Computed values

1. K3AuI2 (I4/mmm): r²SCAN-L theoretical band gap 3.23 eV
2. Hf4Co (I4/m), at 6 GPa: OFR2 theoretical band gap 0.00 eV
3. AlCuTe₂ (I-42d), -1.6% biaxial strain in the (001) plane: HSE06 theoretical band gap 2.29 eV [measured: unstrained AlCuTe2 (I-42d): band gap 2.06 eV]
4. PdMg₂O₄ (Cmmm): HSE06 theoretical band gap 3.51 eV
5. Ba₄PCl₅ (Immm): vdW-DF-C09 theoretical band gap 1.65 eV
6. rock-salt AlN, +2.4% biaxial strain in the (001) plane: HSE06 theoretical band gap 5.46 eV [measured: unstrained AlN (P63mc): band gap 6.28 eV]
7. Pb3SnSe3Te (R3m), -2% biaxial strain in the (0001) plane: mTASK theoretical band gap 0.99 eV
8. AuCa₂O₂Br (R-3m): HSE06 theoretical band gap 4.11 eV
9. Hf2SnSiO8 (Cmm2): DD-r²SCANH theoretical band gap 5.73 eV
10. ordered Hf₀.₂₅Zr₀.₇₅Cl₂ (R3m): DD-PBE0 theoretical band gap 1.42 eV
11. ordered CdS₀.₅Se₀.₅ (I-42d): evGW0@PBEsol theoretical band gap 1.45 eV
12. PdCo₃Ni₂ (P-6m2), -1% biaxial strain in the (11-20) plane: r²SCAN theoretical band gap 0.00 eV
13. BiAg₂In (Pmmn): AM05 theoretical band gap 0.00 eV
14. NbW2Ir3 (P4/mmm): r²SCAN+SOC theoretical band gap 0.00 eV
15. cubic CdSe (F-43m), +2% biaxial strain in the (110) plane, other dimensions held: GLLB-SC theoretical band gap 1.21 eV [measured: unstrained CdSe (zincblende, F-43m): band gap 1.7 eV (300 K)]
16. GaAs: N12-SX theoretical band gap 1.38 eV [measured: band gap 1.43 eV (bulk)]
17. BAl2As3 (P3m1): HSE06 theoretical band gap 1.21 eV
18. Sc₄SeS₃Cl₄ (Fmm2): rVV10 theoretical band gap 1.71 eV
19. GeCu₂O₄ (C2/c), +1.2% uniaxial strain along [100]: HSE06 theoretical band gap 3.21 eV
20. MgCsSbBr₆ (P312): MS-PBEl theoretical band gap 3.23 eV
21. ordered Mg₀.₅Zn₀.₅In₂O₄ (R3m): SCAN+rVV10 theoretical band gap 1.73 eV
22. SnHgSe (Cmme), at 3 GPa: HSE06 theoretical band gap 0.00 eV
23. CsLiPdO2 (C2/m): HSE06 theoretical band gap 2.42 eV
24. Al₃Rh₂Ti (P4/mmm): HISS theoretical band gap 0.00 eV